tetragonal SrMg5 (P4/mmm, #123), neutral magnesium monovacancy (V(Mg)) (site 2 of 3), periodic cell with 54 atoms / LDA / DOS within ~0.4 eV of E_F: 0.525 states/eV per atom
rhombohedral Y4SeS2 (R-3m, #166) / optB86b-vdW / DOS within ~0.4 eV of E_F: 0.596 states/eV per atom
MgIrRhAl (F-43m), neutral Al-on-Rh antisite, 32-atom cell / r2SCAN+D3(BJ) / DOS within ~0.4 eV of E_F: 0.211 states/eV per atom
tetragonal FePtPdNi5 (P4/mmm, #123), neutral platinum monovacancy (V(Pt)), periodic cell with 32 atoms / BEEF-vdW / DOS within ~0.4 eV of E_F: 1.117 states/eV per atom / spin polarization P close to the Fermi level: -55.15 % / total magnetic moment per cell: 26.48 Bohr magnetons / maximum spin magnetic moment on a single atom: 2.930 Bohr magnetons
V3Mn4Si (R-3m), Pb substituting for Si, 1 in 4 / PBEsol / DOS within ~0.4 eV of E_F: 0.627 states/eV per atom / spin polarization P close to the Fermi level: -29.42 % / total magnetic moment per cell: 3.814 Bohr magnetons / maximum spin magnetic moment on a single atom: 0.571 Bohr magnetons
tetragonal TiTaIr2 (P4/mmm, #123), molybdenum incorporated on the tantalum sublattice (Mo(Ta)), substituted fraction x = 1/8 / HISS (remark: doubtful: the cell isn't fully relaxed) / DOS within ~0.4 eV of E_F: 0.207 states/eV per atom
tetragonal Hf3Rh2Co (P4/mmm, #123), iridium incorporated on the rhodium sublattice (Ir(Rh)), dopant: Ir, 25% / HISS / DOS within ~0.4 eV of E_F: 0.369 states/eV per atom / spin polarization P close to the Fermi level: 51.62 % / total magnetic moment per cell: 5.338 Bohr magnetons / maximum spin magnetic moment on a single atom: 1.847 Bohr magnetons
orthorhombic Ca2AgSi3 (Fmmm, #69), arsenic incorporated on the silicon sublattice (As(Si)) (site 2 of 2), substituted fraction x = 1/12 / PBEsol / DOS within ~0.4 eV of E_F: 0.269 states/eV per atom